Calculated properties

1. Ga1 In3 Se2 Te2 (space group Pm, monoclinic), isolated sheet, 2 layers: rVV10 ionization potential 5.41 eV
2. (100) Cl1 Hg1 Tl1 surface (space group P4/nmm, tetragonal), 10.9 Å film: r²SCAN ionization potential 5.07 eV
3. Cl1 Ni1 O3 Sr2, (100)-cut slab, about 8 Å thick, with Mn for the outermost Ni: HSE06 ionization potential 4.86 eV
4. (001) Cs1 K1 O1 surface (space group C2/m, monoclinic), 13.5 Å film: LDA ionization potential 2.07 eV
5. cadmium oxide, (101)-cut slab, about 10 Å thick, with Mg for the outermost Cd: HLE17 ionization potential 6.70 eV
6. (010) Mg2 Te3 Zn1 surface (space group Cc, monoclinic), 20.1 Å film: LDA ionization potential 5.84 eV
7. Ba3GeO (space group Pnma), (100) surface, 11.3 Å film: r²SCAN ionization potential 1.75 eV
8. (11-20) Mg4 Se5 Zn1 surface (space group R3m, rhombohedral), 8.3 Å film: SCAN ionization potential 6.35 eV
9. (11-20) Hg1 Mg1 S2 surface (space group R-3m, rhombohedral), 7.9 Å film: PBEsol ionization potential 6.06 eV
10. corundum-type In2O3 (space group R-3c), (0001) surface, 7.3 Å film: r²SCAN ionization potential 6.73 eV; vs lab value: In2O3 (Ia-3): ionisation energy 8.15 eV
11. (110) Hg1 Mg1 Se2 surface (space group I-42d, tetragonal), 10.6 Å film: PBEsol ionization potential 5.80 eV
12. (010) Mg1 Se2 Zn1 surface (space group Pna2_1, orthorhombic), 8.2 Å film: HSE06 ionization potential 6.71 eV
13. NaMnSi2O6 (space group C2/c), (110) surface, 12.6 Å film: PBEsol ionization potential 5.19 eV
14. AlCl3, sheet: PBEsol ionization potential 7.89 eV
15. As1 Br1 S1 (space group P2_1/m, monoclinic), isolated sheet, 1 layer: r2SCAN+D3(BJ)-ATM ionization potential 6.47 eV
16. (100) Al1 As4 In4 P1 surface (space group I-4m2, tetragonal), 4.2 Å film: HISS ionization potential 5.85 eV
17. (11-20) Co1 Ir1 La1 O6 surface (space group P312, trigonal), 5.0 Å film: r²SCAN ionization potential 6.34 eV
18. S6 Sn2 Zr1 (space group P-31m, trigonal), isolated sheet, 1 layer: rVV10 ionization potential 6.99 eV
19. (11-20) As4 Ga4 Hg1 S1 surface (space group R3m, rhombohedral), 8.0 Å film: PBEsol ionization potential 5.20 eV
20. (010) Cd1 Pb2 Se2 Te1 surface (space group Immm, orthorhombic), 9.1 Å film: PBEsol ionization potential 4.34 eV
21. (100) Bi1 Br1 Mn1 S2 surface (space group C2/m, monoclinic), 6.2 Å film: HISS (remark: not the ground state) ionization potential 5.39 eV
22. CaF2 (space group Fm-3m), (311) surface, 11.5 Å film: HISS ionization potential 9.63 eV; vs lab value: CaF2 (Fm-3m): ionisation energy 11.96 eV (printed as work function, counted from valence band top)
23. HfZrSn2S8, (100) film, about 12 Å thick: TASK ionization potential 6.28 eV
24. germanium monosulfide, isolated sheet: HISS (remark: doubtful) ionization potential 7.42 eV
25. In4GaAs3Sb2 (space group Cm), (010) surface, 8.7 Å film: SOGGA ionization potential 4.70 eV
26. (110) Ag1 Cs1 K1 Sb1 surface (space group Ama2, orthorhombic), 12.8 Å film: MS-B86bl ionization potential 2.48 eV
27. Sb2SeTe2 (space group P-1), sheet, 2 layers: r2SCAN+D3(BJ) ionization potential 5.00 eV
28. (100) Ag1 F1 Pb1 Se1 surface (space group P4/nmm, tetragonal), 6.1 Å film: r²SCAN ionization potential 4.31 eV
29. (100) Al1 Ga4 N3 P2 surface (space group C2, monoclinic), 15.4 Å film: PBEsol+D3 ionization potential 5.41 eV
30. (010) Cs1 F1 H2 Na2 surface (space group Immm, orthorhombic), 9.2 Å film: r2SCAN+rVV10 ionization potential 4.17 eV
31. (11-20) La2 Pt1 Se1 surface (space group P6_3/mmc, hexagonal), 4.1 Å film: vdW-DF2 ionization potential 3.68 eV
32. SrTcO3 (space group C2/m), (110) surface, 10.4 Å film: PBEsol ionization potential 3.71 eV